Calculated properties

C out-diffusion at Sc-terminated ScSi(010), axes c < a < b, 1.7 C atoms/nm², from its most stable site 2.15 to 4.3 Å deep to that up to 2.15 Å deep by BEEF-vdW + harmonic transition-state theory on rescaled rev-vdW-DF2 geometries and vibrations (remark: not checked against measurements; run without spin, though it may be magnetic) → log10 of the rate constant in s⁻¹ (200 °C) -3.4, log10 of the rate constant in s⁻¹ (300 °C) -0.6, log10 of the rate constant in s⁻¹ (400 °C) 1.4
amorphous La2Si2O7, reaction Si-O + HF → Si-F + H-O of one molecule with one Si-O bond, at one 1.66 Å bond picked as typical, with the attacked Si bonded to 4 O, and the leaving O to 2 Si at an angle of 118° to the bond by transition-state theory on r²SCAN+rVV10 (remark: not checked against measurements; a learned potential made the glass; other bonds change too; the search is unsure in glasses with a metal; the highest of 2 saddles; includes the molecule's move from another atom, where it may react more easily; rough, as the saddle's unstable mode wasn't resolved; the attacked bond doesn't fully break; no tunnelling or back reaction) → log10 of the rate constant in s⁻¹ (once the molecule is beside the bond, 400 °C) 8.7, log10 of the rate constant in s⁻¹ (once the molecule is beside the bond, 900 °C) 10.5
vitreous Al3O3N, reaction Al-N + H2 → Al-H + H-N of one molecule with one Al-N bond, at one 1.89 Å bond picked as typical, with the attacked Al bonded to 1 O and 3 N, and the leaving N to 4 Al at angles of 82°, 88° and 114° to the bond by transition-state theory on r²SCAN+rVV10 (remark: not checked against measurements; a learned potential made the glass; other bonds change too; the search is unsure in glasses with a metal; rough, as the saddle's unstable mode wasn't resolved; the attacked bond doesn't fully break; no tunnelling or back reaction) → log10 of the rate constant in s⁻¹ (once the molecule is beside the bond, 400 °C) 7.6, log10 of the rate per bond in s⁻¹ (in equilibrium with the gas at 1 bar, 400 °C) -15.9, log10 of the rate constant in s⁻¹ (once the molecule is beside the bond, 900 °C) 9.9, log10 of the rate per bond in s⁻¹ (in equilibrium with the gas at 1 bar, 900 °C) -6.4
N out-diffusion at the Rh(100) surface, the most weakly bound atom of an adsorbed layer of 10.4 N atoms/nm² (6 per cell), with the others left on the surface, from its most stable site 2.15 to 4.3 Å deep to that up to 2.15 Å deep by RPBE + harmonic transition-state theory on rescaled rev-vdW-DF2 geometries and vibrations (remark: not checked against measurements; a whole plane shifted sideways, so it may depend on the slab's size) → log10 of the rate constant in s⁻¹ (200 °C) 5.5, log10 of the rate constant in s⁻¹ (300 °C) 6.8, log10 of the rate constant in s⁻¹ (400 °C) 7.7
O out-diffusion at Si-terminated PtSi(011), axes b < a < c, 1.3 O atoms/nm², from its most stable site up to 2.37 Å deep to that on the surface by RPBE + harmonic transition-state theory on rescaled rev-vdW-DF2 geometries and vibrations (remark: not checked against measurements; metastable, as a structure with a displaced host atom lies lower; the saddle leads to a state with a displaced host atom) → log10 of the rate constant in s⁻¹ (200 °C) 2.5, log10 of the rate constant in s⁻¹ (300 °C) 4.3, log10 of the rate constant in s⁻¹ (400 °C) 5.6
inward C diffusion step at the NiSi(010) surface terminated by Ni and Si, axes b < a < c, 1.7 C atoms/nm², from its most stable site on the surface to that up to 2.15 Å deep by RPBE + harmonic transition-state theory on rescaled rev-vdW-DF2 geometries and vibrations (remark: not checked against measurements; the saddle leads to a state with a displaced host atom) → log10 of the rate constant in s⁻¹ (200 °C) -1.5, log10 of the rate constant in s⁻¹ (300 °C) 1.1, log10 of the rate constant in s⁻¹ (400 °C) 2.9
vitreous As2Se3, reaction As-Se + HF → As-F + H-Se of one molecule with one As-Se bond, at one 2.4 Å bond picked as typical, with the attacked As bonded to 3 Se, and the leaving Se to 2 As at an angle of 100° to the bond by transition-state theory on r²SCAN+rVV10 (remark: not checked against measurements; a learned potential made the glass; may be several orders of magnitude too high; the highest of 2 saddles; no tunnelling or back reaction) → log10 of the rate constant in s⁻¹ (once the molecule is beside the bond, 25 °C) -11.3, log10 of the rate per bond in s⁻¹ (in equilibrium with the gas at 1 bar, 25 °C) -11.7
inward C diffusion step at the TiSi(210) surface terminated by Si and Ti, axes b < c < a, 1.0 C atoms/nm², from its most stable site up to 2.15 Å deep to that 2.15 to 4.3 Å deep by r²SCAN+rVV10 + harmonic transition-state theory on rescaled rev-vdW-DF2 geometries and vibrations (remark: not checked against measurements; a host atom moved far off its site) → log10 of the rate constant in s⁻¹ (200 °C) -7.2, log10 of the rate constant in s⁻¹ (300 °C) -3.7, log10 of the rate constant in s⁻¹ (400 °C) -1.3
vitreous TiSi2O6, reaction Si-O + H2O → Si-OH + H-O of one molecule with one Si-O bond, at one 1.61 Å bond picked as typical, with the attacked Si bonded to 4 O, and the leaving O to 2 Si at an angle of 134° to the bond by transition-state theory on r²SCAN+rVV10 (remark: not checked against measurements; a learned potential made the glass; other bonds change too; the search is unsure in glasses with a metal; includes the molecule's move from another atom, where it may react more easily; rough, as the saddle's unstable mode wasn't resolved; the attacked bond doesn't fully break; no tunnelling or back reaction) → log10 of the rate constant in s⁻¹ (once the molecule is beside the bond, 400 °C) -3.1, log10 of the rate constant in s⁻¹ (once the molecule is beside the bond, 900 °C) 3.6
N diffusion into the Mo(100) surface, the most weakly bound atom of an adsorbed layer of 5.0 N atoms/nm² (4 per cell), with the others left on the surface, from its most stable site on the surface to that up to 2.15 Å deep by r²SCAN+rVV10 + harmonic transition-state theory on rescaled rev-vdW-DF2 geometries and vibrations (remark: not checked against measurements) → log10 of the rate constant in s⁻¹ (200 °C) -15.3, log10 of the rate constant in s⁻¹ (300 °C) -10.4, log10 of the rate constant in s⁻¹ (400 °C) -7.0
inward migration of B at the Ni-terminated (100) surface of δ-Ni2Si, axes b < a < c, 1.9 B atoms/nm², from its most stable site up to 2.15 Å deep to that 2.15 to 4.3 Å deep by RPBE + harmonic transition-state theory on rescaled rev-vdW-DF2 geometries and vibrations (remark: not checked against measurements; a whole plane shifted sideways, so it may depend on the slab's size) → log10 of the rate constant in s⁻¹ (200 °C) -8.1, log10 of the rate constant in s⁻¹ (300 °C) -4.5, log10 of the rate constant in s⁻¹ (400 °C) -1.9
Si-rich a-SiN:H with 13 at.% H (Si52N56H16 model), reaction Si-H + HCl → Si-Cl + H2 of one molecule with one Si-H bond, at one 1.48 Å bond picked as typical, with the attacked Si bonded to 1 H, 2 N and 1 Si, and the leaving H to 1 Si by transition-state theory on r²SCAN+rVV10 (remark: not checked against measurements; the glass is a bond-switching model; may be several orders of magnitude too high; the highest of 2 saddles; a higher saddle may lie on the way; no tunnelling or back reaction) → log10 of the rate constant in s⁻¹ (once the molecule is beside the bond, 25 °C) -3.2, log10 of the rate per bond in s⁻¹ (in equilibrium with the gas at 1 bar, 25 °C) -19.3